DFT results

* diffusion of the Al vacancy along the coincidence interface of Al3Sc(111) with N-terminated wurtzite AlN(000-1), near-coincidence 4:13 cell, rotated through 13.9°, AlN layer under 3.2% and 3.2% in-plane strain: DFT (r2SCAN) (remark: this method missed its lab check; an idealized interface) E_seg relative to the same defect in bulk Al₃Sc (negative = bound) -0.74 eV
* diffusion of the pair of substitutional Cu and a vacancy on Al sites along the Σ5 (310)[001] symmetric tilt grain boundary in L12 Al3Sc: DFT (r2SCAN) (remark: not checked against measurements) E_seg relative to the same defect in bulk Al₃Sc (negative = bound) -1.77 eV
* diffusion of the interstitial C along the coincidence interface of Al3Sc(111) with two sheets of graphene, matched at 3:16 surface cells, rotated by 30°, graphene strained by 1.8% and 1.8%: RPBE+D4 (remark: the same calculation in r2SCAN missed its lab check; an idealized interface) E_seg relative to the same defect in bulk Al₃Sc (negative = bound) -0.59 eV